First-principles data

## YSiO2N [Cmcm]
r2SCAN shifted to the HSE06 gap results
photon energy at which the direct absorption coefficient reaches 1 μm⁻¹: 6.20 eV
calculated absorption threshold measured from the band-gap energy: 0.62 eV
photon energy at which the direct absorption coefficient reaches 10 μm⁻¹: 6.62 eV
direct-transition absorption coefficient α(589 nm): 0.00 per μm
ideal solar cell efficiency η (thickness L = 0.5 μm, direct absorption): 0.0 %